Computed values

A Cu monovacancy (V<sub>Cu</sub>) in CuAlSeS (No. 24) was studied in DD-RSH-CAM, where its (-/0) acceptor level above the valence band equals 0.15 eV and its (-/0) acceptor level below the conduction band equals 3.20 eV.
Within r2SCAN, a dilute Si solute in CaLa<sub>2</sub>Mg<sub>3</sub> (No. 123) (remark: it replaces Mg; with a chemical potential of -0.23 eV for the replaced atom) is found to have a heat of solution ΔH<sub>sol</sub> from the pure element of -1.11 eV.
Within r2SCAN, the (10-11) face of ScNi<sub>5</sub> (No. 191) (terminated by a half-occupied layer of Ni, with Ni and ScNi<sub>2</sub> beneath) is found to have an average surface stress (f<sub>xx</sub> + f<sub>yy</sub>)/2 (positive in tension) of 1.4 N/m.
Within r2SCAN, SrSiN<sub>2</sub> (No. 14) is found to have a formation energy of -1.4 eV atom⁻¹.
A S monovacancy (V<sub>S</sub>) in ordered Cd<sub>0.5</sub>Zn<sub>0.5</sub>S (No. 26) (site 2a at 0 0.18 0.39) was studied in r2SCAN with HSE06 band edges (remark: further charges may be stable), where its ZPL (h⁺ capture at q = +1) equals 1.59 eV, its lattice relaxation energy for hole capture by the +1 charge state equals 1.32 eV, its average phonon energy for hole capture in charge state +1 equals 12 meV, its Huang–Rhys factor S (lower bound, hole capture, q = +1) equals 106.9 and its classical activation barrier to radiationless hole capture at a centre of charge +1 equals 0.01 eV.
Within r2SCAN+rVV10 with HSE06 band edges, a substitutional Pb impurity at the Bi site (Pb<sub>Bi</sub>) in BiIn<sub>3</sub>Te<sub>6</sub> (No. 11) (in the growth that favours it most) (remark: further charges may be stable) is found to have a formation energy E<sub>f</sub> of the defect with charge -1 for a Fermi level at the top of the valence band of 0.07 eV.
A substitutional Co impurity at the C site (Co<sub>C</sub>) in zinc-blende silicon carbide was studied in DD-RSH-CAM (remark: further charges may be stable), where its ZPL position for electron capture by a center of charge +3 equals 1.79 eV, its d<sub>FC</sub> (electron capture, initial charge state +3) equals 0.29 eV, its average phonon energy ⟨ħω⟩ for electron trapping at a defect of charge +3 equals 80 meV, its Huang–Rhys factor S (lower bound, electron capture, q = +3) equals 3.6, its classical barrier for nonradiative electron capture in the +3 charge state equals 1.98 eV and its photoluminescence peak energy for radiative recombination of a conduction-band electron with the defect in charge state +3 equals 1.50 eV.
The (0001) face of Eu<sub>2</sub>PI (No. 166) (terminated by a half-occupied layer of I, with Eu beneath) was studied in r2SCAN+rVV10, where its Eu magnetic moment (topmost sites, within atomic spheres) equals 6.79 μB.